DFT results

HfSi2O6 in No. 15, neutral silicon antisite on the hafnium site, 36-atom host supercell by HSE06 → theoretical widest gap near the Fermi level 6.927 eV, theoretical gap between filled and empty levels 6.927 eV
PbBrI in R-3m, neutral Cu interstitial, 24-atom cell by HSE06+D3(BJ) → theoretical widest gap near the Fermi level 2.870 eV, theoretical gap between filled and empty levels 0.000 eV